First-principles data

Within HSE06, a neutral Zr-on-Pt antisite (next to 4 Al and 8 Pt) in ZrPt6Al (P4/mmm) (32-atom cell, from the pure elements) (remark: doubtful: it includes the strain energy of another functional's geometry) is found to have a formation enthalpy of -1.53 eV.

Within r2SCAN, a neutral zirconium antisite on the titanium site (Zr(Ti)) (site 2 of 3) in monoclinic NbTi₃Zr₂N₆ (Pm, No. 6) (24-atom cell) is found to have an electronic density of states near the Fermi level (within about 0.4 eV) of 0.365 states/eV per atom.

KTlHgSnTe4 (I222) was studied in PBEsol, where its calculated bandgap equals 0.62 eV.

A substitutional vanadium impurity at the germanium site in cubic Co₇Ti₄Ge₆ (Im3̄m, No. 229) (1 in 12) was studied in HSE06, where its electronic density of states near the Fermi level (within about 0.4 eV) equals 0.304 states/eV per atom.

Within HSE06, tetragonal Cr₂LaP₂ (I4/mmm, No. 139) is found to have an electronic density of states near the Fermi level (within about 0.2 eV) of 0.377 states/eV per atom, a near-EF spin polarization of -22.19 % and a highest spin magnetic moment among all atomic sites of 2.540 Bohr magnetons.

The (11-20) surface of LiSrP (P-6m2) (6.4 Å film) was studied in LDA, where its IP equals 3.46 eV.

The (010) surface of Au3Sb2 (Pbam) (8.4 Å film) was studied in HSE06 (remark: doubtful: it includes the strain energy of another functional's geometry), where its surface formation energy equals 0.40 J m⁻².

Within PBEsol, a substitutional gallium impurity at the titanium site (Ga(Ti)) in ilmenite-type nickel(II) titanate (1 in 8) (remark: not the ground state) is found to have a ΔE_sub of 4.58 eV.

Within PET-OMat-S (machine-learned potential), orthorhombic La₄Ba₄Sb₃As (Amm2, No. 38) is found to have a heat of formation of -0.88 eV atom⁻¹.

A neutral bismuth antisite on the cadmium site (Bi(Cd)) (site 2 of 2) in triclinic BiCdSb (P1, No. 1) (36-atom cell) was studied in r2SCAN+D3(BJ)-ATM, where its electronic density of states near the Fermi level (within about 0.4 eV) equals 0.395 states/eV per atom.

A (100) slab of monoclinic ZnLiKTe₂ (C2/m, No. 12) (6.0 Å film) was studied in r2SCAN, where its calculated direct gap Eg,dir equals 2.006 eV.

A (110) slab of monoclinic TaZrC (C2/m, No. 12) (12.1 Å film) was studied in PET-MAD-S 1.6 (machine-learned potential), where its surface formation energy equals 2.93 J m⁻².

Within r2SCAN, monoclinic SnTiZrPb₃O₉ (Cm, No. 8) is found to have an orientationally averaged effective hole mass (harmonic average) of 0.732 m_0 and a ΔH_mix relative to Pb₃Ti₂SnO₉ (Cm) and Pb₃Zr₂SnO₉ (Cm) of 1.981 meV per atom.

Within HISS, triclinic Ni₂Pt₂FeMn (P1, No. 1) is found to have an electronic density of states near the Fermi level (within about 0.4 eV) of 0.282 states/eV per atom, a near-EF spin polarization of 6.65 % and a highest spin magnetic moment among all atomic sites of 4.213 Bohr magnetons.

Within PBEsol, substitutional niobium (Nb(Ag)) in elemental silver (1 in 27) (remark: doubtful) is found to have an electronic density of states near the Fermi level (within about 0.4 eV) of 0.464 states/eV per atom.

cubic AlIrZrMg (F4̄3m, No. 216) was studied in PBEsol, where its heat of formation equals -0.65 eV atom⁻¹.

A substitutional arsenic impurity at the oxygen site (As(O)) in geikielite (magnesium metatitanate) (1 in 24) was studied in HSE06, where its cell length a equals 5.124 Å, its c lattice constant equals 14.20 Å, its average distance from the dopant site to its 4 nearest neighbors equals 2.407 Å and its relative change in volume per atom equals 5.459 %.

Within HSE12s, tetragonal Mo₂W₂GeSi₇ (P4mm, No. 99) is found to have an electronic density of states near the Fermi level (within about 0.4 eV) of 0.075 states/eV per atom.

Within mBJ, rhombohedral CrGaInScO₆ (R3, No. 146) is found to have an orientationally averaged effective hole mass (harmonic average) of 4.610 m_0 and a highest spin magnetic moment among all atomic sites of 2.744 Bohr magnetons.

Within LDA, a (010) slab of orthorhombic TiRb₂F₅ (Immm, No. 71) (6.3 Å film) (remark: doubtful: it includes the strain energy of another functional's geometry) is found to have a surface formation energy of 0.54 J m⁻².

Within PET-OMAD-S (machine-learned potential), Ti2V2Ir (I4/mmm) is found to have a bulk modulus B of 173 GPa.

A (112̄0)-oriented slab of titanium sesquioxide (about 8 Å thick) was studied in r2SCAN, where its IP equals 3.90 eV.

A substitutional silicon impurity at the gallium site (Si(Ga)) (site 2 of 3) in monoclinic AlGa₃BAs₅ (Cm, No. 8) (1 in 15) was studied in r2SCAN, where its cell length a equals 12.83 Å, its b equals 3.905 Å, its c lattice constant equals 9.496 Å, its average distance from the dopant site to its 4 nearest neighbors equals 2.380 Å and its relative change in volume per atom equals -0.004 %.

A (010) slab of monoclinic CdLiRbS₂ (C2/m, No. 12) (8.4 Å film) was studied in PET-OMAD-S (machine-learned potential), where its surface formation energy equals 0.41 J m⁻².

Within BEEF-vdW, a (112̄0) slab of rhombohedral Sn₂AuSb (R3m, No. 160) (4.1 Å film) is found to have an E_vac − EF of 4.80 eV.

A (001) slab of orthorhombic AuLaS₂ (Pmma, No. 51) (17.3 Å film) was studied in r2SCAN+rVV10+SOC, where its electron affinity equals 3.89 eV.

Within r2SCAN, the (10-11) surface of CaAg2S2 (P-3m1) (9.5 Å film) is found to have a calculated direct gap Eg,dir of 1.505 eV.

Pd substituting for Ta in Ta2O5 (Cmmm) (1 in 8) was studied in r2SCAN, where its cell length a equals 3.859 Å, its b equals 12.93 Å, its c lattice constant equals 3.848 Å, its average distance from the dopant site to its 6 nearest neighbors equals 1.963 Å and its relative change in volume per atom equals -0.564 %.

Within HSE06, a (010) slab of orthorhombic AlTa₃ (Cmcm, No. 63) (14.2 Å film) is found to have a calculated bandgap of 0.00 eV. In experiments on bulk AlTa3 (phase not stated), the band gap is 0 eV (metallic, no gap).

LiRhSe2 (P-3m1) was studied in PBEsol (remark: doubtful), where its static dielectric constant equals 25.7.

Within HSEsol, a (101̄0) slab of hexagonal Al₂Fe₃Ge (P6₃/mmc, No. 194) (4.2 Å film) is found to have a net spin moment of 1.33 μB/atom.

A 2D form of rhombohedral cadmium(II) bromide (R3̄m, No. 166) (2 layers) was studied in MVS, where its calculated bandgap equals 4.50 eV.